DFT results

Crystal	System	Functional	Remark	Result
SiO2(101) (α-cristobalite, 4.9 Cl nm⁻²)	surface O atom (bonded to 2 Si; 2.3 Å below the surface's top heavy atom; one of 8 alike)	PBEsol ΔSCF on r2SCAN+rVV10 geometries	its lab check passed, but had no case like this	vacuum-referenced O 1s core-level binding energy calibrated against one experimental peak 538.44 eV; EB(O 1s) − EB(substrate O 1s) 0.03 eV
gaseous nitrous oxide (N2O)	O atom (bonded to N), free molecule	RPBE ΔSCF on r2SCAN+rVV10 geometries	-	vacuum-referenced O 1s core-level binding energy calibrated against one experimental peak 541.64 eV; XPS chemical shift of O 1s vs. O bonded to 2 H in H2O(g) 1.74 eV
monoclinic HfO2(010) between W(110) electrodes	O atom (bonded to 3 Hf at 2.09 to 2.27 Å and 1 W at 2.15 Å; 2.1 Å into the monoclinic HfO2(010) from the electrode's outer plane) in a stack	r2SCAN ΔSCF	atoms' shifts narrowly missed their lab check; one small model of the interface; the oxide's binding energies are probably too high	EB(O 1s) relative to EF, calibrated to one measured peak 531.27 eV
monoclinic HfO2(001) sandwiched between TiN(111) electrodes	O atom (bonded to 3 Hf at 2.00 to 2.14 Å; 3.1 Å into the monoclinic HfO2(001) from the electrode's outer plane) in a stack	LAK ΔSCF on r2SCAN geometries	atoms' shifts narrowly missed their lab check; one small model of the interface; the oxide's binding energies are probably too high	EB(O 1s) relative to EF, calibrated to one measured peak 530.89 eV
bare, unpassivated (-111) surface of the monoclinic polymorph of HfO2	surface O atom (bonded to 2 Hf, and to B of the adsorbate; level with the adsorbate-free surface's top heavy atom) beside reacted B2H6 (rearranged), adsorbed at an areal density of 0.76/nm²	HSE06 ΔSCF on r2SCAN+rVV10 geometries	its lab check passed, but had no case like this; other products may be lower	O 1s core-level binding energy (CLBE, from the surface's pre-adsorption vacuum level, aligned to one measured peak) 536.17 eV; EB(O 1s) − EB(substrate O 1s) 0.69 eV
hydroxylated α-Al2O3(0001) surface with 15.3 bridging OH groups per nm²	surface O atom (bonded to 2 Al, and to In of the adsorbate; accepting an H bond from O; level with the adsorbate-free surface's top heavy atom) beside the adsorbed product of the step O-H* + InMe3 → O-InMe2* + CH4, adsorbed at an areal density of 0.73/nm²	r2SCAN ΔSCF on r2SCAN+rVV10 geometries	its lab check passed, but had no case like this; the product may have lower forms	O 1s core-level binding energy (CLBE, from the surface's pre-adsorption vacuum level, aligned to one measured peak) 533.60 eV; EB(O 1s) − EB(substrate O 1s) -0.64 eV; initial-state component of the O 1s binding energy shift with respect to the substrate line -0.54 eV; final-state contribution to the O 1s core-level shift relative to the substrate peak -0.10 eV
amorphous InGaZnO4 with 6.9 OH per nm²	O atom (bonded to H and C; donating an H bond to O) of intact adsorbed hexafluoroacetylacetone (enol), coverage 0.86 per nm²	PBEsol ΔSCF on r2SCAN+rVV10 geometries	its lab check passed, but had no case like this; one small patch, and a learned potential made the glass; the surface is metastable, as it has a lower form; at best metastable, as a reacted form is lower; a bond of the surface opens	O 1s core-level binding energy (CLBE, from the surface's pre-adsorption vacuum level, aligned to one measured peak) 537.79 eV; EB(O 1s) − EB(substrate O 1s) 3.14 eV
bare Rh(111)	O atom (in O2; bonded to O, and to 2 Rh of the surface) of reacted O3 (split into O (on Rh) and O2 (on Rh)), coverage 1.01 per nm²	RPBE ΔSCF on r2SCAN+rVV10 geometries	other products may be lower	EB(O 1s) (EF = 0, calibrated to one experimental line) 531.42 eV
fluorinated (-111) facet of m-ZrO2 (θ_F = 18.0 nm⁻²)	surface O atom (bonded to 3 Zr; 1.9 Å below the surface's top heavy atom; one of 3 alike)	r2SCAN ΔSCF on r2SCAN+rVV10 geometries	its lab check passed, but had no case like this; the surface is metastable, as it has a lower form	vacuum-referenced O 1s core-level binding energy calibrated against one experimental peak 538.06 eV; EB(O 1s) − EB(substrate O 1s) 0.55 eV; initial-state component of the O 1s binding energy shift with respect to the substrate line 0.29 eV; final-state contribution to the O 1s core-level shift relative to the substrate peak 0.26 eV
clean Mo(110) surface	O atom (bonded to 3 Mo of the surface) of reacted N2O (split into N2 (on Mo) and O (on Mo)), adsorbed at an areal density of 0.89/nm²	PBEsol ΔSCF on r2SCAN+rVV10 geometries	other products may be lower	EB(O 1s) (EF = 0, calibrated to one experimental line) 530.49 eV
bare TiN (100) substrate	O atom (bonded to C, and to Ti of the surface) of intact adsorbed HCOOH, adsorbed at an areal density of 0.86/nm²	r2SCAN ΔSCF on r2SCAN+rVV10 geometries	its lab check passed, but had no case like this; at best metastable, as a reacted form is lower	EB(O 1s) (EF = 0, calibrated to one experimental line) 532.66 eV
amorphous HfO2/amorphous In2O3 heterostructure	mean line of the regular O atoms inside the amorphous In2O3 in a stack	r2SCAN ΔSCF on HSE06 geometries	one small model of the interface	O 1s BE vs. amorphous In2O3 VBM (calibrated to one measured line) 528.15 eV
bare Co(0001)	O atom (in ClMoO2; bonded to Mo, and to 3 Co of the surface) of reacted MoO2Cl2 (split into ClMoO2 (on Co) and Cl (on Co)), coverage 1.19 per nm²	PBEsol ΔSCF on r2SCAN+rVV10 geometries	its lab check passed, but had no case like this; other products may be lower	EB(O 1s) (EF = 0, calibrated to one experimental line) 530.77 eV
(OH + H)/Si(100)-(2×1) (one pair per dimer, all OH on one side of the row)	surface O atom (bonded to H and Si, and to B of the adsorbate; level with the adsorbate-free surface's top heavy atom) beside intact adsorbed BH3, adsorbed at an areal density of 0.85/nm²	r2SCAN ΔSCF on r2SCAN+rVV10 geometries	its lab check passed, but had no case like this	O 1s core-level binding energy (CLBE, from the surface's pre-adsorption vacuum level, aligned to one measured peak) 538.01 eV
Ru(0001) surface with a monolayer of hydrogen adsorbed at fcc hollow sites	O atom (in HO4Ru; bonded to Ru; one of 2 alike) of reacted RuO4 (turned into HO4Ru (with H from the slab, on Ru)), adsorbed at an areal density of 0.99/nm²	r2SCAN ΔSCF on r2SCAN+rVV10 geometries	its lab check passed, but had no case like this; other products may be lower	EB(O 1s) (EF = 0, calibrated to one experimental line) 529.26 eV
bare Si0.5Ge0.5(100) in the p(2×2) buckled-dimer reconstruction	O atom (bonded to C, and to Si of the surface) of intact adsorbed hexafluoroacetylacetone (enol), adsorbed at an areal density of 0.82/nm²	r2SCAN ΔSCF on r2SCAN+rVV10 geometries	its lab check passed, but had no case like this; one random arrangement of the alloy	O 1s core-level binding energy (CLBE, from the surface's pre-adsorption vacuum level, aligned to one measured peak) 537.35 eV